PBEsol on rescaled r²SCAN geometries predicts that a free-standing 0.23 nm thick (110) film of MoSi2 [I4/mmm] (1 atomic layer) (remark: not checked against measurements) has a formation energy per atom relative to the parent bulk crystal at 0 K of 1.880 eV atom⁻¹ and a surface excess energy based on nominal area at 0 K of 2.56 J m-2.
RPBE on rescaled r²SCAN geometries gives a free-standing 3.05 nm thick (001) film of TiAl [P4/mmm] (indices of the four-atom cell, 15 atomic layers, both faces Al-terminated) (remark: not checked against measurements) an energy ΔE above the bulk crystal at T = 0 K with Al metal as the reservoir for atoms in excess of stoichiometry of 0.079 eV atom⁻¹ and a 0 K surface excess energy per nominal area with a metallic Al reservoir for off-stoichiometric atoms of 1.17 J m-2.
PBEsol on rescaled r²SCAN geometries predicts that a freestanding (110) thin film (t = 0.47 nm) of cubic Nb [Im$\bar{3}$m, cubic] (thickness of 2 atomic planes) (remark: not checked against measurements) has a formation energy per atom relative to the parent bulk crystal at 0 K of 1.110 eV atom⁻¹ and a surface excess energy based on nominal area at 0 K of 2.33 J m-2.
PBEsol on rescaled r²SCAN geometries gives a free-standing 0.85 nm diameter [111] nanowire of NiAl [Pm-3m] (24 atoms per repeat, as Al12Ni12) (remark: not checked against measurements) a formation energy per atom relative to the parent bulk crystal at 0 K of 0.750 eV atom⁻¹ and a surface excess energy based on nominal area at 0 K of 2.18 J m-2.
RPBE on rescaled r²SCAN geometries predicts that a freestanding (001) thin film (t = 1.93 nm) of tetragonal Al$_{3}$Ti [I4/mmm, tetragonal] (D022 structure, 9 atomic layers, both faces Al-terminated) (remark: not checked against measurements) has an energy ΔE above the bulk crystal at T = 0 K with Al metal as the reservoir for atoms in excess of stoichiometry of 0.119 eV atom⁻¹ and a 0 K surface excess energy per nominal area with a metallic Al reservoir for off-stoichiometric atoms of 1.14 J m-2.
r²SCAN gives a freestanding (100) thin film (t = 0.75 nm) of cubic RuAl [Pm$\bar{3}$m, cubic] (5-layer slab, Al-terminated on both sides) (remark: not checked against measurements) an energy ΔE above the bulk crystal at T = 0 K with Al metal as the reservoir for atoms in excess of stoichiometry of 0.142 eV atom⁻¹ and a 0 K surface excess energy per nominal area with a metallic Al reservoir for off-stoichiometric atoms of 0.64 J m-2.
r²SCAN predicts that a free-standing wire, 0.45 nm across and running along [111], of cubic Al [Fm$\bar{3}$m, cubic] (7 atoms in one repeat length) (remark: not checked against measurements) has a formation energy per atom relative to the parent bulk crystal at 0 K of 1.133 eV atom⁻¹ and a surface excess energy based on nominal area at 0 K of 1.29 J m-2.
GGA-PBEsol gives a freestanding (110) thin film (t = 1.8 nm) of cubic Pt [Fm$\bar{3}$m, cubic] (thickness of 13 atomic planes) (remark: not checked against measurements) a formation energy per atom relative to the parent bulk crystal at 0 K of 0.239 eV atom⁻¹ and a surface excess energy based on nominal area at 0 K of 2.30 J m-2.
RPBE on rescaled r²SCAN geometries gives a free-standing 0.96 nm diameter [110] nanowire of Rh [Fm-3m] (14 atoms per repeat) (remark: not checked against measurements) a formation energy per atom relative to the parent bulk crystal at 0 K of 0.771 eV atom⁻¹ and a surface excess energy based on nominal area at 0 K of 2.09 J m-2.
PBEsol on rescaled r²SCAN geometries predicts that a freestanding (100) thin film (t = 2.96 nm) of cubic TiN [Fm$\bar{3}$m, cubic] (thickness of 14 atomic planes) (remark: not checked against measurements) has a formation energy per atom relative to the parent bulk crystal at 0 K of 0.058 eV atom⁻¹ and a surface excess energy based on nominal area at 0 K of 1.48 J m-2.
PBEsol on rescaled r²SCAN geometries gives a free-standing wire, 1.26 nm across and running along [001], of orthorhombic NiSi [Pnma, orthorhombic] (Ni$_{29}$Si$_{29}$ per period, 58 atoms in total) (remark: not checked against measurements; partly reconstructed from the ideal cut) a formation energy per atom relative to the parent bulk crystal at 0 K of 0.509 eV atom⁻¹ and a surface excess energy based on nominal area at 0 K of 2.16 J m-2.
RPBE on rescaled r²SCAN geometries gives a freestanding (0001) thin film (t = 4.12 nm) of hexagonal WC [P$\bar{6}$m2, hexagonal] (29-layer slab, W-terminated on both sides) (remark: not checked against measurements) an energy ΔE above the bulk crystal at T = 0 K with W metal as the reservoir for atoms in excess of stoichiometry of 0.100 eV atom⁻¹ and a 0 K surface excess energy per nominal area with a metallic W reservoir for off-stoichiometric atoms of 3.13 J m-2.
r²SCAN gives a free-standing 0.95 nm thick (100) film of Mo [Im-3m] (6 atomic layers) (remark: not checked against measurements) a formation energy per atom relative to the parent bulk crystal at 0 K of 0.715 eV atom⁻¹ and a surface excess energy based on nominal area at 0 K of 3.45 J m-2.
r²SCAN gives a freestanding (110) thin film (t = 0.47 nm) of cubic Ta [Im$\bar{3}$m, cubic] (thickness of 2 atomic planes) (remark: not checked against measurements) a formation energy per atom relative to the parent bulk crystal at 0 K of 1.245 eV atom⁻¹ and a surface excess energy based on nominal area at 0 K of 2.58 J m-2.
r²SCAN predicts that a free-standing wire, 1.2 nm across and running along [110], of cubic PtAl [P2$_{1}$3, cubic] (Al$_{27}$Pt$_{27}$ per period, 54 atoms in total) (remark: not checked against measurements) has a formation energy per atom relative to the parent bulk crystal at 0 K of 0.616 eV atom⁻¹ and a surface excess energy based on nominal area at 0 K of 2.05 J m-2.
PBEsol on rescaled r²SCAN geometries predicts that a freestanding (111) thin film (t = 0.78 nm) of cubic IrAl [Pm$\bar{3}$m, cubic] (9-layer slab, Al-terminated on both sides) (remark: not checked against measurements) has an energy ΔE above the bulk crystal at T = 0 K with Al metal as the reservoir for atoms in excess of stoichiometry of 0.344 eV atom⁻¹ and a 0 K surface excess energy per nominal area with a metallic Al reservoir for off-stoichiometric atoms of 1.60 J m-2.
PBEsol on rescaled r²SCAN geometries gives a freestanding (10$\bar{1}$0) thin film (t = 2.35 nm) of hexagonal Ru [P6$_{3}$/mmc, hexagonal] (20 atomic layers, Ru termination top and bottom, bulk-truncated d$_{12}$ = 0.78 Å) (remark: not checked against measurements) a formation energy per atom relative to the parent bulk crystal at 0 K of 0.243 eV atom⁻¹ and a surface excess energy based on nominal area at 0 K of 3.42 J m-2.
PBEsol on rescaled r²SCAN geometries gives a free-standing wire, 1.05 nm across and running along [100], of cubic NiSi$_{2}$ [Fm$\bar{3}$m, cubic] (Ni$_{12}$Si$_{24}$ per period, 36 atoms in total) (remark: not checked against measurements) a formation energy per atom relative to the parent bulk crystal at 0 K of 0.500 eV atom⁻¹ and a surface excess energy based on nominal area at 0 K of 1.61 J m-2.
r²SCAN predicts that a free-standing 1.17 nm thick (100) film of NbP [I41md] (7 atomic layers) (remark: not checked against measurements; magnetic here, unlike the bulk, perhaps spuriously) has a formation energy per atom relative to the parent bulk crystal at 0 K of 0.474 eV atom⁻¹ and a surface excess energy based on nominal area at 0 K of 2.77 J m-2.
r²SCAN predicts that a freestanding (111) thin film (t = 4.91 nm) of cubic CoSi$_{2}$ [Fm$\bar{3}$m, cubic] (atomic layers: 48, termination: Si on Co (both surfaces), as-cut outer layer spacing: 0.77 Å) (remark: not checked against measurements) has a formation energy per atom relative to the parent bulk crystal at 0 K of 0.054 eV atom⁻¹ and a surface excess energy based on nominal area at 0 K of 1.70 J m-2.
PBEsol on rescaled r²SCAN geometries gives a freestanding (100) thin film (t = 0.19 nm) of cubic Ir [Fm$\bar{3}$m, cubic] (1 monolayer) (remark: not checked against measurements; the relaxation wasn't fully converged) a formation energy per atom relative to the parent bulk crystal at 0 K of 3.273 eV atom⁻¹ and a surface excess energy based on nominal area at 0 K of 3.57 J m-2.
PBEsol on rescaled r²SCAN geometries gives a free-standing wire, 1.14 nm across and running along [2$\bar{1}$$\bar{1}$0], of hexagonal TaN [P$\bar{6}$m2, hexagonal] (Ta$_{14}$N$_{14}$ per period, 28 atoms in total) (remark: not checked against measurements) a formation energy per atom relative to the parent bulk crystal at 0 K of 0.829 eV atom⁻¹ and a surface excess energy based on nominal area at 0 K of 3.56 J m-2.
PBEsol on rescaled r²SCAN geometries gives a freestanding (112) thin film (t = 0.43 nm) of tetragonal TaP [I4$_{1}$md, tetragonal] (thickness: 4 atomic layers, surfaces: nonequivalent, top termination: Ta) (remark: not checked against measurements) a formation energy per atom relative to the parent bulk crystal at 0 K of 0.979 eV atom⁻¹ and a surface excess energy based on nominal area at 0 K of 2.19 J m-2.
RPBE on rescaled r²SCAN geometries predicts that a free-standing wire, 0.61 nm across and running along [110], of cubic ZrN [Fm$\bar{3}$m, cubic] (Zr$_{4}$N$_{4}$ per period, 8 atoms in total) (remark: not checked against measurements) has a formation energy per atom relative to the parent bulk crystal at 0 K of 0.999 eV atom⁻¹ and a surface excess energy based on nominal area at 0 K of 2.02 J m-2.
GGA-PBEsol predicts that a free-standing 1.19 nm thick (0001) film of Co [P63/mmc] (6 atomic layers) (remark: not checked against measurements) has a formation energy per atom relative to the parent bulk crystal at 0 K of 0.274 eV atom⁻¹ and a surface excess energy based on nominal area at 0 K of 2.52 J m-2.
PBEsol on rescaled r²SCAN geometries predicts that a free-standing wire, 1.84 nm across and running along [100], of cubic RhAl [Pm$\bar{3}$m, cubic] (Al$_{30}$Rh$_{30}$ per period, 60 atoms in total) (remark: not checked against measurements) has a formation energy per atom relative to the parent bulk crystal at 0 K of 0.430 eV atom⁻¹ and a surface excess energy based on nominal area at 0 K of 2.41 J m-2.
RPBE on rescaled r²SCAN geometries predicts that a free-standing wire, 0.64 nm across and running along [111], of cubic RhSi [P2$_{1}$3, cubic] (Rh$_{10}$Si$_{10}$ per period, 20 atoms in total) (remark: not checked against measurements) has a formation energy per atom relative to the parent bulk crystal at 0 K of 0.941 eV atom⁻¹ and a surface excess energy based on nominal area at 0 K of 1.82 J m-2.
RPBE on rescaled r²SCAN geometries gives a freestanding (0001) thin film (t = 4.1 nm) of hexagonal Os [P6$_{3}$/mmc, hexagonal] (thickness of 19 atomic planes) (remark: not checked against measurements) a formation energy per atom relative to the parent bulk crystal at 0 K of 0.120 eV atom⁻¹ and a surface excess energy based on nominal area at 0 K of 2.77 J m-2.
PBEsol on rescaled r²SCAN geometries gives a free-standing wire, 0.55 nm across and running along [001], of orthorhombic TiSi$_{2}$ [Cmcm, orthorhombic] (Ti$_{2}$Si$_{4}$ per period, 6 atoms in total) (remark: not checked against measurements) a formation energy per atom relative to the parent bulk crystal at 0 K of 1.246 eV atom⁻¹ and a surface excess energy based on nominal area at 0 K of 1.96 J m-2.
PBEsol on rescaled r²SCAN geometries predicts that a free-standing 1.57 nm diameter [110] nanowire of Cu [Fm-3m] (43 atoms per repeat) (remark: not checked against measurements) has a formation energy per atom relative to the parent bulk crystal at 0 K of 0.325 eV atom⁻¹ and a surface excess energy based on nominal area at 0 K of 1.80 J m-2.
r²SCAN on rescaled PBEsol geometries predicts that a free-standing 1.22 nm thick (111) film of CoAl [Pm-3m] (15 atomic layers, both faces Al-terminated) (remark: not checked against measurements) has an energy ΔE above the bulk crystal at T = 0 K with Al metal as the reservoir for atoms in excess of stoichiometry of 0.236 eV atom⁻¹ and a 0 K surface excess energy per nominal area with a metallic Al reservoir for off-stoichiometric atoms of 2.06 J m-2.
PBEsol on rescaled r²SCAN geometries gives a freestanding (110) thin film (t = 0.62 nm) of cubic RuSi [Pm$\bar{3}$m, cubic] (thickness of 3 atomic planes) (remark: not checked against measurements) a formation energy per atom relative to the parent bulk crystal at 0 K of 0.499 eV atom⁻¹ and a surface excess energy based on nominal area at 0 K of 2.00 J m-2.